First-principles data

An isolated sheet of Mg2ZnCl6 in C2/m, #12 (1-layer) was studied in PET-OMat-S+D3(BJ) (machine-learned potential), where its cleavage energy equals 0.2 J/m2.